First-principles data

When the etch step (*Si)SiH2F + H(g) → *Si• + SiH3F(g) (H• breaking the last Si-Si back bond) on Si(111) surface with each topmost Si atom bonded to one H atom (1.15 nm² cell) is calculated with RPBE//r²SCAN+rVV10 (remark: not checked against measurements), the adsorption energy before reaction (negative if bound) is 0.02 eV, the reaction energy (from the separated reactants to the separated products) is -1.33 eV, the reaction energy (from the separated reactants to the adsorbed products, before desorption) is -1.24 eV and the desorption energy of the gaseous product is -0.10 eV.
We ran r²SCAN+rVV10 on the reaction AsH3(g) → AsH2* + H* (dissociative adsorption; AsH2 goes to the Al atom and H to the As atom) at two bonded surface atoms (bare Al and bare As) on clean GaAs(110) (1.35 nm² cell) (remark: not checked against measurements) and found that its adsorption energy before reaction (negative if bound) is -0.81 eV, its reaction energy (from the separated reactants to the product) is -0.33 eV and its reaction energy (from the separated reactants to the product, at the best site found) is -0.90 eV.
We ran HSE06-D3(BJ)//r²SCAN+rVV10 with a ωB97M-V cluster correction on the reaction O-SnBr3* + H2O → O-SnBr2(OH)* + HBr (co-reactant's ligand exchange; following O-H* + SnBr4 → O-SnBr3* + HBr; the grafted Sn is bonded to one O of the surface) on (101) surface of α-cristobalite SiO2 with 4.9 Q³ silanols per nm² (1.63 nm² cell) (remark: not checked against measurements) and found that its adsorption energy before reaction (negative if bound) is -0.95 eV, its reaction energy (from the separated reactants to the separated products) is 0.59 eV, its reaction energy (from the separated reactants to the adsorbed products, before desorption) is 0.18 eV and its desorption energy of the gaseous product is 0.41 eV.
We ran ωB97M-V//r²SCAN+rVV10 on the ligand transfer F* + Zn(CH3)2 → CH3* + ZnF(CH3), which hands CH3 to a top In atom (originally bonded to 3 O and 3 F) on fluorine-terminated bixbyite-type In2O3(111) with a F surface density of 3.4 nm⁻² (1.78 nm² cell) (remark: not checked against measurements; the reagent may bind far more strongly at the surface's O) and found that its adsorption energy before reaction (negative if bound) is -0.87 eV.
We ran HSE06-D3(BJ)//r²SCAN+rVV10 with a ωB97M-V cluster correction on the etch step (*Ge)SiI3 + H2O(g) → *GeH + SiI3(OH)(g) (H2O breaking the last Si-Ge back bond) on Ge(111) surface with each topmost Ge atom bonded to one H atom (1.25 nm² cell) (remark: not checked against measurements) and found that its adsorption energy before reaction (negative if bound) is -0.20 eV, its reaction energy (from the separated reactants to the separated products) is -0.02 eV, its reaction energy (from the separated reactants to the adsorbed products, before desorption) is -0.59 eV and its desorption energy of the gaseous product is 0.57 eV.
When the reaction PH3(g) + CH3* → PH2* + CH4(g) (exchange with a surface group; the molecule's H atom bonds to the surface group's C atom, and the rest of the molecule stays on the surface) at a surface Ga atom on otherwise clean GaSb(110) (a neighbouring Sb bears H, 1.58 nm² cell) is calculated with r²SCAN+rVV10 (remark: not checked against measurements), the adsorption energy before reaction (negative if bound) is -0.86 eV, the reaction energy (from the separated reactants to the separated products) is -0.75 eV, the reaction energy (from the separated reactants to the adsorbed products, before desorption) is -0.96 eV and the desorption energy of the gaseous product is 0.21 eV.
We ran HSE06-D3(BJ)//r²SCAN+rVV10 on the etch step (*Ge)(*Si)GeF2 + HF(g) → (*Si)GeF3 + *GeH (HF breaking the Ge-Ge back bond; once the site has reacted with 1 HF) on Si0.5Ge0.5(100)-(2×1), with one H on each dimer atom (at the Ge that starts bonded to F at 1.75, F at 1.77, Si at 2.39 and Ge at 2.43 Å, whose 2.43 Å bond breaks, 1.22 nm² cell) (remark: not checked against measurements; one random arrangement of the alloy) and found that its adsorption energy before reaction (negative if bound) is -0.40 eV and its reaction energy (from the separated reactants to the product) is 0.13 eV.
We ran ωB97M-V//r²SCAN+rVV10 on the ligand transfer F* + SnCl2 → Cl* + SnFCl, which hands Cl to a top Zn atom (originally bonded to 4 F and 1 O) on fluorinated wurtzite ZnO(10-10), with 11.9 F per nm² (1.34 nm² cell) (remark: not checked against measurements; the surface is metastable, as it has a lower form) and found that its adsorption energy before reaction (negative if bound) is -1.41 eV, its reaction energy (from the separated reactants to the separated products) is -0.33 eV, its reaction energy (from the separated reactants to the adsorbed products, before desorption) is -1.87 eV and its desorption energy of the gaseous product is 1.54 eV.
When the reaction O-H* + CoCp(CO)2 → O-Co(CO)2* + CpH (first ligand exchange) on hydroxylated (0001) surface of α-Al2O3 with a bridging OH density of 15.3 nm⁻² (1.37 nm² cell) is calculated with HSE06-D3(BJ)//r²SCAN+rVV10 (remark: not checked against measurements), the adsorption energy before reaction (negative if bound) is -0.87 eV and the reaction energy (from the separated reactants to the adsorbed products, before desorption) is 1.85 eV.
We ran HSE06-D3(BJ)//r²SCAN+rVV10 with a CCSD(T) cluster correction on the etch step (*N)2(*NH)Si(OH) + HCl(g) → (*N)2(*NH)SiCl + H2O(g) (HCl replacing OH) on β-Si3N4(0001) with 6.0 NH2 and 6.0 NH per nm² (1.50 nm² cell) (remark: not checked against measurements; a proton is already shared or passed in the adsorbed state) and found that its adsorption energy before reaction (negative if bound) is -0.82 eV.
We ran RPBE//r²SCAN+rVV10 on the ligand transfer F* + AlCl(CH3)2 → CH3* + AlFCl(CH3), which hands CH3 to a top Ti atom (originally bonded to 4 O and 2 F) on fluorinated anatase TiO2(101), with 10.3 F per nm² (1.16 nm² cell) (remark: not checked against measurements; its electronic state is in doubt; the path was followed in a higher electronic state) and found that its adsorption energy before reaction (negative if bound) is 0.00 eV.
When the reaction SiH4(g) + H* → SiH3* + H2(g) (exchange with a surface group; the molecule's Si atom gives one of its own H atoms to the leaving group, and takes the surface's) at a surface Si atom on 4H-SiC(11-20) with hydrogen surface termination (1.07 nm² cell) is calculated with RPBE//r²SCAN+rVV10 (remark: not checked against measurements), the adsorption energy before reaction (negative if bound) is 0.10 eV, the reaction energy (from the separated reactants to the separated products) is 0.50 eV, the reaction energy (from the separated reactants to the adsorbed products, before desorption) is 0.49 eV and the desorption energy of the gaseous product is 0.00 eV.
When the ligand transfer F* + TiCl4 → Cl* + TiFCl3, which hands Cl to a top Ga atom (originally bonded to 3 N and 3 F) on GaN(0001) with 0.75 ML F (relative to top-layer Ga) (1.40 nm² cell) is calculated with HSE06-D3(BJ)//r²SCAN+rVV10 (remark: not checked against measurements; other bonds change too; the polar slab has an unscreened field), the adsorption energy before reaction (negative if bound) is -2.68 eV, the reaction energy (from the separated reactants to the separated products) is -0.64 eV, the reaction energy (from the separated reactants to the adsorbed products, before desorption) is -2.21 eV and the desorption energy of the gaseous product is 1.57 eV.
When the reaction O-Sn(iPr)(NMe2)2* + H2O → O-Sn(iPr)(NMe2)(OH)* + HNMe2 (co-reactant's ligand exchange; following O-H* + Sn(iPr)(NMe2)3 → O-Sn(iPr)(NMe2)2* + HNMe2; the grafted Sn is bonded to one O of the surface) on hydroxylated rutile SnO2(110) with terminal OH at 4.7 nm⁻² and bridging OH at 4.7 nm⁻² (1.29 nm² cell) is calculated with r²SCAN+rVV10 (remark: not checked against measurements; sensitive to the slab's thickness), the adsorption energy before reaction (negative if bound) is -0.70 eV.
We ran rev-vdW-DF2//r²SCAN+rVV10 on the reaction NH3 → NH2* + H* (dissociative adsorption) on clean Cu(100) (1.01 nm² cell) (remark: not checked against measurements) and found that its adsorption energy before reaction (negative if bound) is -0.74 eV, its reaction energy (from the separated reactants to the product) is -0.32 eV and its reaction energy (from the separated reactants to the product, at the best site found) is -0.37 eV.
We ran ωB97M-V//r²SCAN+rVV10 on the reaction NH3(g) + Cl* → NH2* + HCl(g) (exchange with a surface group; the molecule's H atom bonds to the surface group's Cl atom, and the rest of the molecule stays on the surface) at a surface In atom on otherwise clean (11-20)-oriented InN surface (a neighbouring N bears H, 1.40 nm² cell) (remark: not checked against measurements; the reference surface relaxed to a lower form; the surface rearranged as it relaxed) and found that its adsorption energy before reaction (negative if bound) is -1.78 eV and its reaction energy (from the separated reactants to the separated products) is 1.37 eV.
When the reaction SiH4(g) → SiH3* + H* (dissociative adsorption; SiH3 goes to the Sb atom and H to the In atom) at two bonded surface atoms (bare In and bare Sb) on clean InSb(110) (1.80 nm² cell) is calculated with rev-vdW-DF2//r²SCAN+rVV10 (remark: not checked against measurements), the adsorption energy before reaction (negative if bound) is -0.25 eV, the reaction energy (from the separated reactants to the product) is 0.75 eV and the reaction energy (from the separated reactants to the product, at the best site found) is -0.07 eV.
We ran RPBE//r²SCAN+rVV10 on the reaction Si2H6(g) → SiH3* + SiH3* (dissociative adsorption; SiH3 goes to the Ga atom and SiH3 to the As atom) at a threefold atom at the trench's edge and the dimer atom that it bears (bare Ga and bare As) on adsorbate-free GaAs(001)-β2(2×4) (2.55 nm² cell) (remark: not checked against measurements) and found that its adsorption energy before reaction (negative if bound) is 0.26 eV and its reaction energy (from the separated reactants to the product) is -0.29 eV.
When the etch step (*NH)(*O)SiF2 + H2O(g) → (*NH)SiF2(OH) + *OH (H2O breaking the Si-O back bond; once the site has reacted with 1 HF) on NH2/OH/NH-terminated a-Si2N2O (1.7, 3.4 and 3.4 groups/nm², respectively) (at the Si that starts bonded to F at 1.58, F at 1.60, O at 1.62 and N at 1.68 Å, whose 1.62 Å bond breaks, 1.18 nm² cell) is calculated with RPBE//r²SCAN+rVV10 (remark: not checked against measurements; one patch of a glass that a learned potential made; one site of one small amorphous model; the surface is metastable, as it has a lower form), the adsorption energy before reaction (negative if bound) is -0.25 eV.
When the reaction O-Zr(C5H5)(NMe2)2* + H2O → O-Zr(C5H5)(NMe2)(OH)* + HNMe2 (co-reactant's ligand exchange; following O-H* + ZrCp(NMe2)3 → O-Zr(C5H5)(NMe2)2* + HNMe2; the grafted Zr is bonded to one O and one OH of the surface) on hydroxylated h-La2O3(0001) with 10.0 OH/nm² (1.20 nm² cell) is calculated with r²SCAN+rVV10 (remark: not checked against measurements), the adsorption energy before reaction (negative if bound) is -0.88 eV, the reaction energy (from the separated reactants to the separated products) is -0.95 eV, the reaction energy (from the separated reactants to the adsorbed products, before desorption) is -1.12 eV and the desorption energy of the gaseous product is 0.17 eV.
We ran r²SCAN+rVV10 on the etch step HF(g) → F (on 1 Zr) + H (on 1 O) (HF splitting its H-F bond, starting over Zr and O) on hydroxylated monoclinic ZrO2(-111) with 2.3 terminal OH, 2.3 bridging OH and 2.3 H2O per nm² (1.33 nm² cell) (remark: not checked against measurements) and found that its adsorption energy before reaction (negative if bound) is -0.82 eV, its reaction energy (from the separated reactants to the product) is -1.63 eV and its energy of the same dissociation (from the separated reactants to its lowest product found, which may be bonded otherwise than in the equation) is -1.70 eV.
When the reaction O-H* + Ta(NMe2)5 → O-Ta(NMe2)4* + HNMe2 (first ligand exchange) on hydroxylated monoclinic HfO2(001), with 7.6 bridging OH per nm² (1.06 nm² cell) is calculated with r²SCAN+rVV10 (remark: not checked against measurements), the adsorption energy before reaction (negative if bound) is -1.21 eV, the reaction energy (from the separated reactants to the separated products) is -1.03 eV, the reaction energy (from the separated reactants to the separated products, at the best site found) is -1.73 eV, the reaction energy (from the separated reactants to the adsorbed products, before desorption) is -1.27 eV and the desorption energy of the gaseous product is 0.23 eV.
We ran ωB97M-V//r²SCAN+rVV10 on the ligand transfer F* + SiHCl(CH3)2 → H* + SiFCl(CH3)2, which hands H to a top Zn atom (originally bonded to 5 F) on ZnF2(110) facet (1.65 nm² cell) (remark: not checked against measurements) and found that its adsorption energy before reaction (negative if bound) is -1.04 eV, its reaction energy (from the separated reactants to the separated products) is -0.02 eV, its reaction energy (from the separated reactants to the adsorbed products, before desorption) is -1.13 eV and its desorption energy of the gaseous product is 1.11 eV.